orthorhombic GaAsSe (Pnma), interstitial H atom by the study of a defect (r2SCAN+rVV10, against HSE06's band edges) -> formation energy of the defect with the Fermi level at mid-gap, under growth conditions that favour it 1.42 eV
SnSe (Cmcm) by HSE06 -> theoretical energy gap 0.66 eV; vs experimental value: SnSe (orthorhombic distorted rock salt): band gap 0.9 eV (300 K, indirect)